## Rh3CoGa4 (space group P4/mmm), (110) face, thickness t = 4.2 Å
PBEsol+SOC results
D(E) averaged from about 0.2 eV below to about 0.2 eV above EF: 0.908 states/eV per atom
maximum site-projected spin moment: 1.209 Bohr magnetons
maximum on-site orbital magnetic moment (absolute value): 0.132 Bohr magnetons

## YNi2In (space group R-3m), (11-20) surface, 6.6 Å film
DFT (PBEsol) results
D(E) averaged from about 0.2 eV below to about 0.2 eV above EF: 0.756 states/eV per atom

## Ni3Sb (space group I4/mmm), (100) face, thickness t = 3.7 Å
DFT (r2SCAN) results
D(E) averaged from about 0.2 eV below to about 0.2 eV above EF: 1.129 states/eV per atom

## Se (space group Pm-3m), (111) surface, 12.9 Å film
DFT (PBEsol) results
remark: doubtful
D(E) averaged from about 0.2 eV below to about 0.2 eV above EF: 0.422 states/eV per atom

## Ba2Cu6P3 (space group P-62m), (10-10) face, thickness t = 6.7 Å
r2SCAN+SOC results
D(E) averaged from about 0.2 eV below to about 0.2 eV above EF: 0.248 states/eV per atom

## Sr2Ga3 (space group Cmcm), (001) face, thickness t = 4.3 Å
hybrid DFT (HSE06) results
D(E) averaged from about 0.2 eV below to about 0.2 eV above EF: 0.313 states/eV per atom

## IrZnGa (space group P-62m), (10-10) face, thickness t = 8.2 Å
DFT (PBEsol) results
D(E) averaged from about 0.2 eV below to about 0.2 eV above EF: 0.373 states/eV per atom

## HfCuZn (space group P-6m2)
r2SCAN+SOC results
D(E) averaged from about 0.2 eV below to about 0.2 eV above EF: 0.712 states/eV per atom
mean Fermi speed: 4.707 10⁵ m/s

## Ru4RhAl5 (space group P4/mmm), (110) face, thickness t = 8.4 Å
DFT (PBEsol) results
D(E) averaged from about 0.2 eV below to about 0.2 eV above EF: 0.790 states/eV per atom

## RuFeAl2 (space group Fm-3m)
DFT (PBEsol) results
D(E) averaged from about 0.2 eV below to about 0.2 eV above EF: 1.036 states/eV per atom
mean Fermi speed: 3.450 10⁵ m/s
spin polarization near EF: -71.33 %
modulus of rigidity (Hill average): 100.9 GPa
E_VRH: 258.8 GPa
elastic stiffness c11: 291.2 GPa

## MoRu2 (space group C2/m), (110) surface, 7.8 Å film
DFT (PBEsol) results
D(E) averaged from about 0.2 eV below to about 0.2 eV above EF: 1.030 states/eV per atom

## LaCo2P2 (space group P4/nmm), (100) face, thickness t = 4.0 Å
r2SCAN+rVV10 results
remark: doubtful
D(E) averaged from about 0.2 eV below to about 0.2 eV above EF: 0.515 states/eV per atom
spin polarization near EF: -7.06 %
maximum site-projected spin moment: 1.541 Bohr magnetons

## TaPt, (110)-oriented slab, approximately 9 Å in thickness, {11-22}-oriented in the parent hexagonal frame, palladium in place of the outermost platinum
DFT (r2SCAN) results
D(E) averaged from about 0.2 eV below to about 0.2 eV above EF: 0.728 states/eV per atom

## Fe4ZnGa (space group C2/m), (100) face, thickness t = 3.5 Å
DFT (PBEsol) results
D(E) averaged from about 0.2 eV below to about 0.2 eV above EF: 0.714 states/eV per atom
spin polarization near EF: -50.10 %
maximum site-projected spin moment: 2.728 Bohr magnetons

## CaPtP (space group P-6m2), (11-20) face, thickness t = 10.0 Å
hybrid DFT (HSE06) results
remark: doubtful
D(E) averaged from about 0.2 eV below to about 0.2 eV above EF: 0.259 states/eV per atom

## Sc4ZrN4 (space group I4/m), (101) face, thickness t = 11.4 Å
hybrid DFT (HSE06) results
D(E) averaged from about 0.2 eV below to about 0.2 eV above EF: 0.258 states/eV per atom